PBE0-D3(BJ) predicts that gaseous SiH3Ph has a Si-H distance (centre to ligand) of 1.487 Å, a Si-C distance (centre to ligand) of 1.867 Å, an intrinsic atomic orbital charge on the central Si of 0.63 e and a Bader charge on the central Si of 2.73 e.

CCSD(T)//ωB97X-D3(BJ) gives the vapor-phase oxidative addition (OA) step PtCl2(CO)2 + H2 → PtH2Cl2(CO)2 (remark: the same calculation in ωB97M-V missed its lab check on activation energies; its basis overbinds saddles with such heavy atoms, so the barrier is probably too low) an activation enthalpy at 298 K (from separated reactants, singlet path) of 128.7 kJ/mol.

rev-vdW-DF2 predicts that CH3N(C)CH2C(CH)O* → CH3N(C)CH2CO* + CH* on Ni(111) (remark: this method missed its lab check) has an activation barrier from the adsorbed reactant of 0.69 eV.

r2SCAN + defect scattering theory gives substitutional iron in cubic tantalum (space group Im-3m) (remark: it's magnetic in only some functionals) a residual resistivity in the dilute limit of 2.78 μΩ cm per at.%.

DD-PBE0 on HSE06 geometries gives interstitial Ge in diamond cubic Si (space group Fd-3m) (charge +1, spin 1/2, about C3v symmetry, nucleus: Ge with 7 Si at 2.46 to 2.71 Å, part of the defect and with the most spin) (remark: this charge is never the stable one; probably depends on the cell's size) a net spin on the atom (in its Voronoi cell) of 0.152 electrons.

r2SCAN+rVV10 predicts that a top Cu atom (originally bonded to 4 Cl) on CuCl2(001) (1.67 nm² cell) (remark: a lower magnetic state may exist) has a Bader charge of the Cu atom of 1.01 e and a length of the Cu atom's shortest bond to the surface of 2.28 Å.

a mean-field microkinetic model on r2SCAN+rVV10//rev-vdW-DF2 (worse than guessing on published processes) gives thermal ALD of Ru on Ru(0001) using RuOF4 and Zn(C2H5)2 (doses: 10 Pa for 2 s then 100 Pa for 10 s, with 5 s purges) (remark: this model missed its lab check; the cycles deposit an excess of the co-reactant's metal, off the film's composition, with solid C favoured; the co-reactant alone keeps depositing its own metal; the outcome rests on a by-product's vapour pressure, which is very unsure) a net Ru growth per cycle (400 °C) of 1.6 atoms/nm².

PBEsol gives Al0.67Sc0.33N in the flat-layer P6_3/mmc-type hexagonal structure (planarity imposed), 8.33% of cation sites occupied by Lu (fully relaxed Al28Sc16Lu4N48 supercell, one special quasi-random structure) (remark: not checked against measurements) an energy relative to the wurtzite phase of 41.1 meV per formula unit.